With MACE-MPA-0 (machine-learned potential), we obtain for LiAu<sub>6</sub>Mn (space group #12) a formation energy of -0.22 eV/atom.

Calculations on ZnCaPH (space group #186) with MACE-MPA-0 (machine-learned potential) yield a volume of 16.8 Å³/atom.